Simulation summary

compound	space group	case	theory	remark	ionization potential [eV]
(001)-oriented AsMgPSi surface	Cc	terminated by a half layer of MgSi, with AsP beneath, from the bulk band edges	HSE06	-	5.1
(001)-oriented BaO4U surface	Pbcm	BaO-terminated, with O beneath, from the bulk band edges	HSE06	-	5.2
(110)-oriented FeO8SbSr4 surface	Cmmm	terminated by a half layer of Fe, with Sr beneath, from the bulk band edges	HSE06	-	4.4
(110)-oriented Al2CoO4 surface	Fd-3m	terminated by a half layer of Al, with O beneath, from the bulk band edges	r2SCAN+U	-	6.2
(001)-oriented orthorhombic CrO4V surface	-	terminated by a half layer of Cr, with O beneath, from the bulk band edges	r2SCAN+U	-	6.5
(110)-oriented F6KMoTl2 surface	Fm-3m	terminated by 2 F, with KTl2MoF2 beneath, from the bulk band edges	HSE06	-	4.7
(001)-oriented CaMgO7P2 surface	P-1	terminated by 2 O, with O beneath, from the bulk band edges	HSE06	-	8.6
(10-1)-oriented Se3Zr surface	P2_1/m	Se-terminated, with 2 Se beneath, from the bulk band edges	HSE06	-	5.5
Ba3Sc2WO9	P-3m1	(01-11) surface, ending in O over Ba3O, from the bulk band edges	r2SCAN	-	3.8
(010)-oriented ε-O5PV surface	Cc	terminated by a half layer of O, with V beneath, from the bulk band edges	HSE06	-	9.7
Mg2MnTe3	Cc	(010) surface, ending in MgMnTe2 over Mg2Te2, from the bulk band edges	HSE06	-	6.3
(001)-oriented triclinic O3W surface	-	O-terminated, with WO2 beneath, from the bulk band edges	HSE06	-	9.0
(10-11)-oriented B6Ba7O18Zr surface	R-3	Ba-terminated, with 2 O beneath, from the bulk band edges	r2SCAN	-	4.2
(10-12)-oriented Al3C3Sc surface	P6_3/mmc	terminated by a half layer of C, with Al beneath, from the bulk band edges	HSE06	-	4.5
monoclinic CuF2	P21/c	(100) surface, ending in F over Cu, from the bulk band edges	r2SCAN	-	7.2
(112)-oriented BiGaNi2Zr2 surface	I-42d	Zr-terminated, with Zr and 2 Ni beneath, from the bulk band edges	HSE06	-	3.6
(100)-oriented Ba2O9V3 surface	P2_1	terminated by O (out of 3 O), with 2 O (out of 3 O) and V beneath, from the bulk band edges	HSE06	-	8.0
(110)-oriented C16H12CoN6S2 surface	C2/c	S-terminated, with H and CH2 beneath, from the bulk band edges	r2SCAN+rVV10	-	5.4
(201)-oriented O3Tm2 surface	Ia-3	terminated by O (out of TmO2), with Tm, TmO (out of TmO2) and 2 O beneath, from the bulk band edges	r2SCAN	4f levels left out	5.3
(101)-oriented NpP4S12 surface	I4_1/a	terminated by 2 S, with S and P beneath, from the bulk band edges	r2SCAN	-	6.8
(102)-oriented AgCuIn2S4 surface	I-42m	S-terminated, with AgCuIn2S2 beneath, from the bulk band edges	r2SCAN	-	5.4
(10-1)-oriented IrO6Sr3 surface	P2_1/c	O-terminated, with O beneath, from the bulk band edges	r2SCAN	-	5.1
(101)-oriented F9PdPt2 surface	C2	PtF2-terminated, with F beneath, from the bulk band edges	HSE06	-	8.6
(001)-oriented Li4O5U surface	I4/m	Li4O5U-terminated, with Li4O5U beneath, from the bulk band edges	HSE06	-	5.8
(10-10)-oriented wadeite-type O9Rb2Si3Ti surface	-	terminated by a half layer of O, with O beneath, from the bulk band edges	r2SCAN	-	6.4
(110)-oriented AlLiSi surface	F-43m	AlLiSi-terminated, with AlLiSi beneath, from the bulk band edges	HSE06	-	4.0
(001)-oriented In3Ru surface	P4_2/mnm	In-terminated, with In beneath, from the bulk band edges	r2SCAN	-	3.9
(010)-oriented BaOSZn surface	Cmcm	S-terminated, with Ba beneath, from the bulk band edges	r2SCAN	-	5.7
(100)-oriented orthorhombic perovskite GaO3Y surface	-	terminated by 2 O, with Y beneath, from the bulk band edges	HSE06	-	7.7
(0001)-oriented CF2Sc2 surface	R-3m	F-terminated, with Sc beneath, from the bulk band edges	r2SCAN+rVV10	-	5.0
(0001)-oriented F3Mo surface	R-3c	terminated by a half layer of Mo, with 3 F beneath, from the bulk band edges	r2SCAN+U	-	7.3
(010)-oriented In2Te3 surface	Imm2	In-terminated, with Te beneath, from the bulk band edges	HSE06	-	5.5